Computed values

compound; case; theory; remark; Ga 1s binding energy shift without final-state effects, relative to the Ga average in the defect-free film [eV]; initial-state chemical shift of the Ga 1s XPS binding energy from the same atom's defect-free value [eV]
amorphous oxide of Ga and Zn in the atomic ratio 5:1; "Ga atom (bonded to 5 O; 2.90 Å from the defect) at interstitial H (charge -1; as a hydroxyl; nearest metals Ga at 2.4 Å, Ga at 2.5 Å, Zn at 2.8 Å, Ga at 2.9 Å and Ga at 3.0 Å)"; r2SCAN meta-GGA; "not checked against measurements; a learned potential made the glass; metals trap two of the electrons; includes a lasting rearrangement of the glass; without the cell's charged background, about 0.2 eV higher per unit of positive charge; with the core hole its sign may differ"; 0.09; -0.26